DFT results

1. ordered Hg0.25Cd0.75Se (#121): r2SCAN+rVV10 ΔE_f -0.60 eV atom⁻¹
2. CaSr4Ba (#164): r2SCAN meta-GGA ΔE_f 0.02 eV atom⁻¹
3. NbRaO3 (#221): r2SCAN meta-GGA ΔE_f -3.01 eV atom⁻¹
4. MgAs4 (#92): HSEsol ΔE_f -0.30 eV atom⁻¹ [measured: formation enthalpy -126 kJ/mol (298 K)]
5. V2Ni2PbO8 (#110): r2SCAN+U ΔE_f -1.95 eV atom⁻¹
6. BiAsO3 (P21/c): r2SCAN+D4 ΔE_f -1.36 eV atom⁻¹
7. Al4MgSiP6 (#24): r2SCAN meta-GGA ΔE_f -0.65 eV atom⁻¹
8. SnRbCl3 (#62): r2SCAN+rVV10 ΔE_f -1.69 eV atom⁻¹